| Compound | Space group | Case | Theory | Remark | Result |
|---|---|---|---|---|---|
| Nb$_2$Zr$_4$C$_3$N$_3$ | P$\bar{3}$m1, #164 | +3.6% [11$\bar{2}$0] uniaxial strain | PET-OMat-S (machine-learned potential) | - | strain-induced change in total energy 16.78 meV/atom; axial stress under uniaxial loading (tensile positive) 12.14 GPa |
| Ta$_3$WO$_8$ | Cmmm, #65 | +2% isotropic strain within the (001) plane | PET-OMat-S (machine-learned potential) | - | strain-induced change in total energy 11.18 meV/atom; mean in-plane normal stress in the tension-positive convention 7.452 GPa |
| Ni$_4$Pt | R$\bar{3}$m, #166 | +2% isotropic strain within the (0001) plane | DFT-PBE | doubtful | strain-induced change in total energy 11.53 meV/atom |
| wurtzite InN | P63mc | +3% biaxial strain in the (0001) plane, other dimensions held | DFT-PBEsol | - | strain-induced change in total energy 24.98 meV/atom; mean in-plane normal stress in the tension-positive convention 8.532 GPa |